r2SCAN run on Ba2CuSbO6 in No. 123 finished: ΔHf = -1.99 eV/atom